Simulation summary

Calculations on antimony replacing copper in CuCr2Se4 [I4_1/amd] (sublattice concentration 1/4) with PBEsol yield a length of lattice vector a of 7.360 Å, a unit-cell parameter c of 10.40 Å, an average distance from the dopant site to its 4 nearest neighbors of 2.647 Å and a per-atom volume change ΔV/V0 of 5.474 %.
With PBE, we obtain for murdochite-type Ni6MnO8 (remark: not the ground state) a density of states within about 0.4 eV of the Fermi energy of 0.479 states/eV per atom, a near-EF spin polarization of -12.94 % and a highest spin magnetic moment among all atomic sites of 2.739 Bohr magnetons.
With LDA, we obtain for a sheet of ordered Hf0.5Zr0.5S2 [C2/m] (2-layer stack) an E_vac − E_CBM of 5.68 eV.
Calculations on the (100) face of Ni3Fe [I4/mmm] (7.1 Å thick layer) with LDA yield a net magnetic moment μ of 1.18 μB/atom.
Calculations on the (11-20) face of TiCrSe2 [P-3m1] (3.6 Å thick layer) with LDA yield a vacuum work function of 4.55 eV.
With PET-OMat-S (machine-learned potential), we obtain for the (110) face of Ti2CuAl [Pmmm] (6.9 Å thick layer) a surface formation energy of 1.62 J/m^2.
Calculations on a (111) film of NiAg3 (thickness of about 9 Å, with substitution of the outermost Ag by Pt) with WC yield a net magnetic moment μ of 0.19 μB/atom.
Calculations on Na4PdAu3Pb4 [C222] with PBEsol yield a mean atomic volume of 23.4 Å^3/atom.
Calculations on the (100) face of Cu3In2AlO6 [C2/m] (15.2 Å thick layer) with PBEsol yield a theoretical lowest direct band-gap energy E_dir of 0.692 eV.
Calculations on the (100) face of LuNi2B2C [I4/mmm] (8.7 Å thick layer) with PBE yield a vacuum work function of 4.27 eV.
With PBE, we obtain for the (001) surface of monoclinic HfO2 [P21/c] (10.5 Å film) a surface formation energy of 1.37 J/m^2.
Measurements on TiO2 (rutile, P42/mnm) find a mean surface energy of 2.2 J/m² (calorimetry). With r2SCAN, we obtain for the (100) surface of rutile TiO2 [P42/mnm] (4.6 Å film) (remark: doubtful: it includes the strain energy of another functional's geometry) a surface formation energy of 0.91 J/m^2.
In experiments on Sn (Fd-3m), the bulk modulus is 42.5 GPa (semiconducting form). With GFN1-xTB (tight binding), we obtain for α-Sn [Fd-3m] a bulk modulus of 59 GPa.
Calculations on In4GaAlAs6 [Cm] with PET-OMAD-S (machine-learned potential) yield an enthalpy of formation of -0.24 eV atom⁻¹.
Calculations on a sheet of ordered Cd0.5Zn0.5Cl2 [C2/m] (2-layer stack) with HSE06@PBE yield a theoretical E_gap of 5.22 eV.
Calculations on the (010) face of HfSnO4 [P2_1/m] (5.2 Å thick layer) with PBE0@PBE yield an E_vac − E_CBM of 3.92 eV.
Calculations on ZrVSe4 [Pc] with MACE-MPA-0 (machine-learned potential) yield a mean atomic volume of 21.7 Å^3/atom.
When SiO2 (phase not stated) is measured, the electron affinity is 0.9 eV. With HSE06@PBE, we obtain for the (001) face of stishovite (SiO2) [P4_2/mnm] (5.4 Å thick layer) an E_vac − E_CBM of 3.24 eV.
With PBEsol, we obtain for the (001) face of FeCo2 [Cmcm] (8.1 Å thick layer) a net magnetic moment μ of 1.94 μB/atom.
With optB86b-vdW, we obtain for TaWS4 [Cm] (remark: doubtful: it includes the strain energy of another functional's geometry) an enthalpy of formation of -1.09 eV atom⁻¹.
Calculations on CdZrCSe [P3m1] with PW91 (remark: doubtful: it includes the strain energy of another functional's geometry) yield an enthalpy of formation of 0.00 eV atom⁻¹.
Calculations on K2ZnS2O6 [R-3m] with PBE yield a mean atomic volume of 14.5 Å^3/atom.
Calculations on the (11-20) face of NaAgClBr [R3m] (8.1 Å thick layer) with PBE yield an IP of 5.56 eV.
Calculations on the (10-10) face of AlN (21.4 Å thick layer) with PBE+D3(BJ) (remark: doubtful: it includes the strain energy of another functional's geometry) yield a surface formation energy of 2.67 J/m^2.